Simulation summary

When Ba₂AsH (P4/nmm, tetragonal) is calculated with mBJ, the directionally averaged hole effective mass (harmonic mean) is 0.554 mₑ.